DFT results

When Hf4Zr (space group I4/m) (on the lattice of Sc4Zr) is calculated with GGA-PBEsol, the phonon-limited basal-plane resistivity at 300 K is 50.49 uOhm cm, the phonon contribution to the c-axis resistivity at 300 K is 59.89 uOhm cm, the λep is 1.189 and the electron mean free path at 300 K is 1.715 nm.
We ran TASK on orthorhombic Mg2CdSe2Te (space group Cmc21) and found that its electron band mass is 0.26 m_e.
When Ta2W2Ti (space group P-1) is calculated with GGA-PBEsol, the a is 2.782 Å, the b lattice parameter is 4.516 Å, the c-axis lattice parameter is 6.986 Å, the mass density is 15.68 g cm⁻³, the mean distance to the closest neighbouring atom is 2.758 Å and the average distance from Ti to its 8 nearest neighbors is 2.790 Å.
When chalcopyrite CdGeP2 ((110) in-plane biaxial strain of -3%) is calculated with MACE-MPA-0 (machine-learned potential), the energy relative to the unstrained structure is 13.17 meV/atom and the mean in-plane stress σ∥ (positive = tensile) is -3.028 GPa.
We ran PET-OMat-S (machine-learned potential) on Y2Ir2Li (space group Immm) and found that its B0 is 90 GPa.
We ran BEEF-vdW on Zr3IrAu2Zn3 (space group P-62m) (on the lattice of Zr3IrNi2Zn3) and found that its density of states within about 0.2 eV of the Fermi energy is 0.772 states/eV per atom.
When monoclinic ScGe2InSeS4 (space group Cm) is calculated with LDA, the cell volume per atom is 20.8 Å³/atom.
We ran HSE on tetragonal CrPt2Pd (space group P4/mmm) and found that its magnetic moment per atom is 0.68 μB per atom.
When Hf2TiSe4Te2 (space group P3m1) is calculated with HSE06+D3(BJ), the cell volume per atom is 24.1 Å³/atom.
We ran r²SCAN on tetragonal YSi2TaO8 (space group I-4m2) and found that its mass density is 5.707 g cm⁻³, its mean distance to the closest neighbouring atom is 1.715 Å, its a is 6.671 Å, its c-axis lattice parameter is 5.938 Å and its average Si-site bond length (4 nearest neighbors) is 1.628 Å.
We ran GGA-PBEsol on orthorhombic LaRhPdAu (space group Pmmm) and found that its cell volume per atom is 18.2 Å³/atom.
When NaTl3Br4 (space group Cmmm) (+3% uniaxial strain along [010]) is calculated with r²SCAN, the a is 9.281 Å, the b lattice parameter is 13.44 Å, the c-axis lattice parameter is 4.557 Å, the mass density is 5.583 g cm⁻³, the mean distance to the closest neighbouring atom is 3.205 Å and the shortest Na–neighbor distance in the first coordination shell is 3.114 Å.